Calculated properties

1. CsTe4Se2 [P1, no. 1]: r2SCAN+rVV10 lattice thermal conductivity in its best direction at 300 K by the Boltzmann equation in r2SCAN 0.28 W/(m K)
2. ZrVO4 [C2/c, no. 15], temperature: 300: r2SCAN (remark: without scattering by spins) lattice thermal conductivity in its best direction at 300 K by the Boltzmann equation in r2SCAN 9.51 W/(m K), mean lattice thermal conductivity with one isotope of each element at 300 K by the Boltzmann equation in r2SCAN 8.24 W/(m K), lattice thermal conductivity along a at 300 K by the Boltzmann equation in r2SCAN 8.52 W/(m K), lattice thermal conductivity along b at 300 K by the Boltzmann equation in r2SCAN 6.62 W/(m K), lattice thermal conductivity along c at 300 K by the Boltzmann equation in r2SCAN 9.46 W/(m K)
3. Ba3MgTa2O9 [P63/mmc, no. 194], temperature: 300: r2SCAN lattice thermal conductivity in its best direction at 300 K by the Boltzmann equation in r2SCAN 3.20 W/(m K), mean lattice thermal conductivity with one isotope of each element at 300 K by the Boltzmann equation in r2SCAN 3.24 W/(m K), share of the heat-carrying phonons' scattering that is by four-phonon collisions at 300 K by the Boltzmann equation in r2SCAN 10.3 %, free path beyond which half of the heat is carried at 300 K by the Boltzmann equation in r2SCAN 21.3 nm, lattice thermal conductivity along a at 300 K by the Boltzmann equation in r2SCAN 3.20 W/(m K), lattice thermal conductivity along b at 300 K by the Boltzmann equation in r2SCAN 3.20 W/(m K)
4. LaHo3S6 [P21/m, no. 11]: r2SCAN lattice thermal conductivity in its best direction at 300 K by the Boltzmann equation in r2SCAN 4.31 W/(m K)